Al-for-Mo substitution at the coincidence interface of O-terminated α-quartz SiO2(0001) on tetragonal MoSi2(110), area per solute 1.59 nm², supercell with 9:7 surface cells, rotation angle 19°, in-plane strains in SiO2 of 4.4% and 4% by r2SCAN (remark: not checked against measurements; an idealized interface, with no sites tried inside the SiO2; the partner has distorted) → energy change on moving the solute from a substitutional site in bulk MoSi2 to the most stable segregation site -4.73 eV
interstitial O in amorphous Ga2O3, at a site where it rests at charge 0 as a peroxide ion, with O bonded to Ga at 1.97 Å, Ga at 1.98 Å, and O bonded to Ga at 1.94 Å, Ga at 1.95 Å, Fermi level at the conduction band minimum, against ½O2 by HSE06 (remark: a learned potential made the glass; not checked against measurements, and a related check on crystals missed; one site in one model; includes a lasting rearrangement of the glass) → E_f (q = -2) -2.35 eV
(10-10) surface of β-Si3N4 with NH2 and NH coverages of 4.5 and 4.5 nm⁻², surface N atom (bonded to 2 H and Si, and to In of the adsorbate; donating 2 H bonds to N; 0.1 Å above the adsorbate-free surface's top heavy atom) beside intact adsorbed InMe3, 0.76 nm⁻² coverage by PBEsol ΔSCF on r²SCAN+rVV10 geometries (remark: its lab check passed, but had no case like this) → N 1s binding energy (referenced to the vacuum level of the adsorbate-free surface, calibrated to one measured line) 402.43 eV, XPS chemical shift of N 1s from the substrate component 0.96 eV
thermal ALD of CuAl2 on Al-terminated θ-CuAl2(001) from Cu(dmap)2, then Al(N(CH3)2)3, then H2, doses: 10 Pa for 2 s then 100 Pa for 10 s then 100 Pa for 10 s, with 5 s purges, dmap: 1-dimethylamino-2-propoxide by a mean-field microkinetic model on RPBE//rev-vdW-DF2 (worse than guessing on published processes) (remark: this model missed its lab check; the precursor already loosens a ligand as it lands; the model has no sink for the precursor's carbon, so any that stays limits growth; saturation is unsure, as dense layers rebuild the surface; no growth of CuAl2, with solid Al2O3 favoured; that may be false, as this functional puts deposition too far uphill) → net Al gain per ALD cycle at a substrate temperature of 300 °C -0.0073 atoms/nm²
reaction Mo((CH3)3CN)2(N(CH3)2)2* → Mo((CH3)3CN)2(N(CH3)2)* + N(CH3)2* on Mo(321) precovered with 3.0 N(CH3)2 per nm², cell cross-section 1.67 nm^2 by optB88-vdW//rev-vdW-DF2 (remark: the same calculation in rev-vdW-DF2 missed its lab check on clean surfaces' barriers; the program warned about an electronic state; an adsorbed state may be short-lived) → activation energy (Ea) relative to the adsorbed reactant state 1.21 eV
a free-standing (-111) film of 6 cation layers cut from monoclinic (P21/c) ZrO2, with 2 H2O taken up on each face, doped with 1 La for Zr and 1 interstitial H per 44 Å² cell, dopants in the outermost cation layer by PBEsol on r²SCAN+rVV10 geometries (remark: the same calculation in r2SCAN+rVV10 missed its lab check) → E_seg(La) relative to mid-slab sites (negative if the segregated site is preferred) -1.430 eV per La
freestanding ZrO2 membrane with (111) faces and 6 cation layers, derived from the monoclinic P21/c polymorph, clean film with 2 Gd on the Zr sublattice and 1 O vacancy per cell (A = 49 Å²), Gd in the cation layer nearest the vacuum by one-shot HSE06 on r²SCAN+rVV10 orbitals and geometries (remark: not checked against measurements) → E_sol (from bixbyite Gd2O3, releasing m-ZrO2) -0.297 eV per Gd
the reaction CHCHCHCHC* → CHCHCHC* + CH* on Pt(111) by optB88-vdW//rev-vdW-DF2 (remark: the same calculation in rev-vdW-DF2 missed its lab check) → activation energy (Ea) relative to the adsorbed reactant state 1.27 eV
(0001) surface of fluorinated α-Al2O3, 10.2 F atoms/nm², reaction AlBr2* + F* + SiBr4(g) → AlBr3* + SiFBr3(g) at a top Al atom (originally bonded to 3 F and 3 O), reconstructed surface, 1.37 nm² cell by rev-vdW-DF2//r²SCAN+rVV10 (remark: not checked against measurements; a state may be metastable; the surface has many rebuilt forms, and lower ones may exist) → ΔE_uptake of the ligand 0.16 eV
HfSiO4 [I41/amd], Al on Si's site next to Si on Hf's site, charge 0, spin 1/2, about C1 symmetry, nucleus: Al with 4 O at 1.73 to 1.87 Å, part of the defect, 1.87 Å from the atom with the most spin by DD-PBE0 on HSE06 geometries (remark: a lower, rearranged state exists; the sign means little, as η is near 1) → ²⁷Al quadrupolar coupling constant 7.88 MHz
LaCl3(10-10), reaction La(NMe2)3* → La vacancy + La(NMe2)3(g) at a top La atom (originally bonded to 8 Cl), 1.96 nm² cell by rev-vdW-DF2//r²SCAN+rVV10 (remark: not checked against measurements; a state may be metastable) → energy to desorb the etch product 3.93 eV
gaseous SeH(SH), name: hydrido(sulfanyl)selenium by G0W0@ωB97X-D3(BJ)//ωB97X-D3(BJ) (remark: not checked against measurements) → ionisation energy of occupied level 6, counted from the highest, degenerate levels grouped 21.1 eV, ionisation energy of occupied level 7, counted from the highest, degenerate levels grouped 24.4 eV
ethyl thiol on an unpassivated niobium (110) surface, molecular adsorption, coverage 0.81 nm⁻² by r²SCAN+rVV10 (remark: at best metastable, as a reacted form is lower in r2SCAN+rVV10) → minimum S-Nb distance between adsorbate S and surface Nb 2.52 Å, largest-magnitude change in S-C bond length on adsorption (signed) 0.027 Å, largest-magnitude change in S-H bond length on adsorption (signed) 0.021 Å
SiGe (F-43m) with V on 1.56% of the Si sites (3.7×10²⁰ cm⁻³), ordered alloy, periodic array of neutral dopants, at the undoped r2SCAN lattice, no spin-orbit coupling by r2SCAN (remark: the same calculation in HSE06 missed its lab check) → computed bandgap shift of the undoped host with the same number of holes and a uniform compensating background 0.008 eV, hole optical effective mass (undoped host, same hole concentration, jellium background) 0.299 m₀, bare plasma frequency ωp of the pristine host at equal hole density in a uniform neutralising background 1.30 eV
Pca2₁ ZrO2 with 6.25% Ho on cation sites, compensated by vacancies on 1.56% of O sites, zero stress, single Zr30Ho2O63 SQS, single domain, axis 1 ∥ long axis, axis 3 ∥ P (fluorite reference) by r2SCAN (remark: not checked against measurements) → piezoelectric charge constant d33 -1.7 pm/V, piezoelectric charge constant d31 -2.7 pm/V, piezoelectric charge constant d32 -3.2 pm/V, piezoelectric charge constant d15 -3.2 pm/V, piezoelectric charge constant d24 8.9 pm/V, thin-film piezoelectric coefficient d33,f along c, substrate-clamped -3.53 pm/V
sinoite (Si2N2O), F substituting for O complexed with P substituting for Si, charge -1, spin 1/2, about C1 symmetry, nucleus: Si with 1 O at 1.64 Å and 3 N at 1.66 to 1.76 Å, 3.42 Å from the atom with the most spin, mean of 2 alike by r²SCAN on HSE06 geometries (remark: this charge is never the stable one) → Voronoi spin population of the atom 0.019 electrons